Calculated properties

r2SCAN meta-GGA predicts that rhombohedral KNO3 in R3m has a magnetization M of 0.0 μB per atom.
r2SCAN+D4 predicts that trigonal ClPSi in P3m1 has a magnetization M of 0.0 μB per atom.
r2SCAN meta-GGA predicts that trigonal LiN2YZn in P3m1 has a magnetization M of 0.0 μB per atom.
r2SCAN meta-GGA predicts that cubic CoH6InK2 in Fm-3m has a magnetization M of 0.0 μB per atom.
r2SCAN+rVV10 gives PbHf2N3 in R-3m a magnetization M of 0.0 μB per atom.
r2SCAN+rVV10 gives monoclinic AgAuF4 in C2/m a magnetization M of 0.0 μB per atom.
r2SCAN+rVV10 gives rhombohedral CsTeTl in R3m a magnetization M of 0.0 μB per atom.
r2SCAN meta-GGA predicts that HfH in P42/mmc has a magnetization M of 0.0 μB per atom.
DFT (PBEsol) gives hexagonal GaHfZr in P6_3/mmc a magnetization M of 0.0 μB per atom.
r2SCAN meta-GGA predicts that orthorhombic CuGaPd2 in Cmcm has a magnetization M of 0.0 μB per atom.
r2SCAN+U+rVV10 gives tetragonal CrNaO2 in I4_1/amd a magnetization M of 0.0 μB per atom.
r2SCAN+rVV10 gives cubic Na4Te3 in I-43d a magnetization M of 0.3 μB per atom.
r2SCAN meta-GGA predicts that tetragonal C4CuLiO4 in I-4 has a magnetization M of 0.0 μB per atom.
r2SCAN+rVV10 gives tetragonal H4MgSc in P4/mmm a magnetization M of 0.0 μB per atom.
r2SCAN meta-GGA predicts that monoclinic KO3P in P2_1/c has a magnetization M of 0.0 μB per atom.
r2SCAN+rVV10 gives hexagonal BaCFLiO3 in P-6 a magnetization M of 0.0 μB per atom.
HSE06 hybrid DFT gives rock-salt CsH a magnetization M of 0.0 μB per atom.
r2SCAN meta-GGA predicts that hexagonal Ge3SrTi in P6_3/mmc (remark: the magnetic order is undecided) has a magnetization M of 0.0 μB per atom.
r2SCAN+rVV10 predicts that cubic Br4RbTl3 in Im-3m has a magnetization M of 0.0 μB per atom.
DFT (PBE) predicts that tetragonal HgIn in P4/mmm has a magnetization M of 0.0 μB per atom.
r2SCAN+rVV10 gives monoclinic Na4O12SnW3 in Cc a magnetization M of 0.0 μB per atom.
r2SCAN meta-GGA gives ilmenite-type MgO3Sn a magnetization M of 0.0 μB per atom.
r2SCAN+D4 gives rhombohedral BrCd2Cl4Li in R3m a magnetization M of 0.0 μB per atom.
r2SCAN+rVV10 predicts that α-CsO4Re has a magnetization M of 0.0 μB per atom.